Simulation summary

RbVO2(IO3)2 (#2), for T = 300 K | DFT (r2SCAN) | size of cubic forces relative to harmonic forces in per cent for classical thermal motion: 16 | percent 4-phonon contribution to τ⁻¹ of heat-carrying phonons: 12 | tunnelling contribution as a percentage of thermal conductivity: 30
Ba2MgBi2 (Cmc21), at 300 K | r2SCAN+rVV10 | size of cubic forces relative to harmonic forces in per cent for classical thermal motion: 19 | percent 4-phonon contribution to τ⁻¹ of heat-carrying phonons: 7 | tunnelling contribution as a percentage of thermal conductivity: 4
Mg2MnSe3 (#44), for T = 300 K | r2SCAN+rVV10 | size of cubic forces relative to harmonic forces in per cent for classical thermal motion: 22 | percent 4-phonon contribution to τ⁻¹ of heat-carrying phonons: 18 | tunnelling contribution as a percentage of thermal conductivity: 1
ZnSnGe2O6 (#15), for T = 300 K | DFT (r2SCAN) | size of cubic forces relative to harmonic forces in per cent for classical thermal motion: 16 | percent 4-phonon contribution to τ⁻¹ of heat-carrying phonons: 37 | tunnelling contribution as a percentage of thermal conductivity: 43
MgPSeS2 (#12), for T = 300 K | r2SCAN+rVV10 | size of cubic forces relative to harmonic forces in per cent for classical thermal motion: 16 | percent 4-phonon contribution to τ⁻¹ of heat-carrying phonons: 6 | tunnelling contribution as a percentage of thermal conductivity: 2
Na2CoS2 (#72), for T = 300 K | DFT (r2SCAN) | size of cubic forces relative to harmonic forces in per cent for classical thermal motion: 26 | percent 4-phonon contribution to τ⁻¹ of heat-carrying phonons: 16 | tunnelling contribution as a percentage of thermal conductivity: 13
MgBe2As2 (P-3m1), at 300 K | DFT (r2SCAN) | size of cubic forces relative to harmonic forces in per cent for classical thermal motion: 21 | percent 4-phonon contribution to τ⁻¹ of heat-carrying phonons: 14 | tunnelling contribution as a percentage of thermal conductivity: 1
SrMnSbO6 (#149), for T = 600 K | r2SCAN+U | size of cubic forces relative to harmonic forces in per cent for classical thermal motion: 27 | percent 4-phonon contribution to τ⁻¹ of heat-carrying phonons: 9 | tunnelling contribution as a percentage of thermal conductivity: 18
bismuth selenite (Bi2(SeO3)3) (#14), for T = 300 K | DFT (r2SCAN) | size of cubic forces relative to harmonic forces in per cent for classical thermal motion: 15 | percent 4-phonon contribution to τ⁻¹ of heat-carrying phonons: 15 | tunnelling contribution as a percentage of thermal conductivity: 37
CoTa2O6 (P42/mnm), at 300 K | r2SCAN+U | size of cubic forces relative to harmonic forces in per cent for classical thermal motion: 14 | percent 4-phonon contribution to τ⁻¹ of heat-carrying phonons: 14 | tunnelling contribution as a percentage of thermal conductivity: 10
Ag2As2Se5 (#12), for T = 300 K | r2SCAN+rVV10 | size of cubic forces relative to harmonic forces in per cent for classical thermal motion: 21 | percent 4-phonon contribution to τ⁻¹ of heat-carrying phonons: 16 | tunnelling contribution as a percentage of thermal conductivity: 18
CoHfF6 (R-3), at 300 K | r2SCAN+U | size of cubic forces relative to harmonic forces in per cent for classical thermal motion: 20 | percent 4-phonon contribution to τ⁻¹ of heat-carrying phonons: 19 | tunnelling contribution as a percentage of thermal conductivity: 11
Ba2GaSbO (P21/m), at 600 K | r2SCAN+rVV10 | size of cubic forces relative to harmonic forces in per cent for classical thermal motion: 30 | percent 4-phonon contribution to τ⁻¹ of heat-carrying phonons: 12 | tunnelling contribution as a percentage of thermal conductivity: 10
Cu3Mo2O8(OH)2 (#2), for T = 300 K | DFT (r2SCAN) | size of cubic forces relative to harmonic forces in per cent for classical thermal motion: 17 | percent 4-phonon contribution to τ⁻¹ of heat-carrying phonons: 22 | tunnelling contribution as a percentage of thermal conductivity: 18
SrCaGa2N2 (P4mm), at 600 K | DFT (r2SCAN) | size of cubic forces relative to harmonic forces in per cent for classical thermal motion: 26 | percent 4-phonon contribution to τ⁻¹ of heat-carrying phonons: 36 | tunnelling contribution as a percentage of thermal conductivity: 16
AgNiF3 (Pnma), at 300 K | r2SCAN+U | size of cubic forces relative to harmonic forces in per cent for classical thermal motion: 23 | percent 4-phonon contribution to τ⁻¹ of heat-carrying phonons: 22 | tunnelling contribution as a percentage of thermal conductivity: 33
InRh5S8 (#216), for T = 600 K | DFT (r2SCAN) | size of cubic forces relative to harmonic forces in per cent for classical thermal motion: 24 | percent 4-phonon contribution to τ⁻¹ of heat-carrying phonons: 5 | tunnelling contribution as a percentage of thermal conductivity: 12
Dy3NiGaS7 (#173), for T = 300 K | DFT (r2SCAN) | size of cubic forces relative to harmonic forces in per cent for classical thermal motion: 18 | percent 4-phonon contribution to τ⁻¹ of heat-carrying phonons: 5 | tunnelling contribution as a percentage of thermal conductivity: 11
InGa7Sb8 (#216), for T = 600 K | r2SCAN+rVV10 | size of cubic forces relative to harmonic forces in per cent for classical thermal motion: 25 | percent 4-phonon contribution to τ⁻¹ of heat-carrying phonons: 28
LaMg2ZnP3 (#194), for T = 600 K | DFT (r2SCAN) | size of cubic forces relative to harmonic forces in per cent for classical thermal motion: 27 | percent 4-phonon contribution to τ⁻¹ of heat-carrying phonons: 11 | tunnelling contribution as a percentage of thermal conductivity: 4
lithium ditungstate (Li2W2O7) (#2), for T = 600 K | DFT (r2SCAN) | size of cubic forces relative to harmonic forces in per cent for classical thermal motion: 21 | percent 4-phonon contribution to τ⁻¹ of heat-carrying phonons: 15 | tunnelling contribution as a percentage of thermal conductivity: 25
MgVSi2O6 (C2/c), at 300 K | r2SCAN+U | size of cubic forces relative to harmonic forces in per cent for classical thermal motion: 13 | percent 4-phonon contribution to τ⁻¹ of heat-carrying phonons: 9 | tunnelling contribution as a percentage of thermal conductivity: 7
CsCr(CO3)2 (R-3), at 600 K | r2SCAN+U | size of cubic forces relative to harmonic forces in per cent for classical thermal motion: 19 | percent 4-phonon contribution to τ⁻¹ of heat-carrying phonons: 24 | tunnelling contribution as a percentage of thermal conductivity: 18
CaSnO2S (#99), for T = 600 K | DFT (r2SCAN) | size of cubic forces relative to harmonic forces in per cent for classical thermal motion: 24 | percent 4-phonon contribution to τ⁻¹ of heat-carrying phonons: 10 | tunnelling contribution as a percentage of thermal conductivity: 4